Calculated properties

Q: What does WC give for Y3ScC2Te2 (P3m1) (on the lattice of Y3ScC2Se2)?
A: The density of states within about 0.2 eV of the Fermi level is 0.161 states/eV per atom.